Simulation summary

Ta3Nb4N7 in I4/mmm, Bi substituting for Nb (site 1 of 2), 25% Bi; r2SCAN meta-GGA; ⟨dNN⟩ (dopant site, 6-fold coordination) 2.824 Å; relative variation of the volume per atom 13.39 %
triclinic Na2H4NiSe2O10 in P-1, P at the O position (P_O) (site 4 of 5), 1 out of 20; r2SCAN meta-GGA; net spin magnetization integrated over the cell 5 μB; largest on-site spin moment 1.719 μB
YCuP in I41md, (110) surface, 4.1 Å film; DFT (PBEsol); specific surface energy 1.52 J/m2
tetragonal RuRh2Ga3(110) surface in P4/mmm, 8.5 Å slab; r2SCAN+D3(BJ); electron work function 4.79 eV
orthorhombic La3Mn2N5(100) surface in Immm, 7.2 Å slab; BEEF-vdW (remark: not the ground state); DOS within ~0.2 eV of EF 0.388 states/eV per atom; near-EF spin polarization 22.65 %; largest on-site spin moment 2.631 μB
orthorhombic PdNiIn4 in Fmmm, Zn at the In position (Zn_In), 1 out of 16; r2SCAN meta-GGA; lattice parameter along the a axis 8.943 Å; unit-cell parameter b 9.053 Å; unit-cell edge length c 11.55 Å; ⟨dNN⟩ (dopant site, 4-fold coordination) 2.638 Å; relative variation of the volume per atom -0.885 %
zinc dibromide (ZnBr2), neutral Zn-on-Br antisite defect (Zn_Br) in a sheet, simulation box of 36 atoms; HISS (remark: doubtful); electron affinity χ 4.18 eV
Mg2CoBr6 in P-31m; rev-vdW-DF2; E_f -1.34 eV/atom
MgS in P42/mnm, (101) surface, 10.5 Å film; HSE06 hybrid DFT; calculated band gap Eg 4.16 eV
monoclinic NbW2MoS8 in Pm; r2SCAN meta-GGA; DOS within ~0.4 eV of EF 0.265 states/eV per atom
trigonal Na9TaV2Te12 in P3m1; HSE06 hybrid DFT (remark: doubtful: the cell and its end members may not have kept one structure); mixing energy relative to Na3VTe4 and Na3TaTe4 in the I-43m structure 0.752 meV/atom
orthorhombic ZrNbB2 in Amm2, neutral Nb-on-Zr antisite defect (Nb_Zr), simulation box of 28 atoms; r2SCAN+D3(BJ)-ATM; DOS within ~0.4 eV of EF 0.340 states/eV per atom
Ba2ZnAl7 in P-4m2, neutral Al vacancy (site 1 of 5), 40-atom cell, from the pure elements; r2SCAN meta-GGA; E_f 1.52 eV
rhombohedral PtSSe in R-3m, ultrathin sheet, 4-layer; r2SCAN+D3(BJ); electron affinity χ 5.27 eV
InAl3As3Sb in Cm, (010) surface, 6.3 Å film; HSE06 hybrid DFT; calculated band gap Eg 0.89 eV
monoclinic Cu4Ni2SiGeO10 in Cm; PET-OMat-S (machine-learned potential); S-wave velocity of the polycrystalline material 2.938 km/s; θD from elastic constants 429.9 K
Fe2CoB2 in P4/mbm, (101) surface, 3.8 Å film; PBEsol+DMFT; long-time d-shell moment in the paramagnet (maximum over sites) 2.024 μB; max. instantaneous d moment 2.444 μB
orthorhombic V2Mo2Ge3Si5 in Amm2, W at the vanadium position (W_V) (next to 3 Ge and 7 Si), 1 out of 6; HSE03; DOS within ~0.4 eV of EF 0.290 states/eV per atom
HfTiRh6In4 in Amm2; r2SCAN+rVV10; DOS within ~0.4 eV of EF 0.461 states/eV per atom
rhombohedral FeCuO3 in R-3; DFT (PBEsol) (remark: not the ground state); c44 20.29 GPa; largest on-site spin moment 1.806 μB; Poisson's ratio νH in the Hill approximation 0.402; longitudinal acoustic velocity (polycrystalline average) 6.344 km/s; S-wave velocity of the polycrystalline material 2.571 km/s; θD from elastic constants 413.6 K
Sr2WAgO6 in C2/m, neutral H interstitial, 30-atom cell, from the pure elements; BEEF-vdW (remark: doubtful: it includes the strain energy of another functional's geometry); E_f -0.81 eV
hexagonal Pd3C in P6_322; PBEsol+DMFT; long-time d-shell moment in the paramagnet (maximum over sites) 0.020 μB; max. instantaneous d moment 0.833 μB; m*/m_band 1.049
orthorhombic divanadium phosphide (V2P) in Pnma, Nb at the vanadium position (Nb_V) (13-fold site), 6.25% Nb doping; DFT (PBEsol); DOS within ~0.4 eV of EF 0.805 states/eV per atom
trigonal MgLaNi2P2 in P-3m1; DFT (PBEsol); mean atomic volume 15.6 Å³ per atom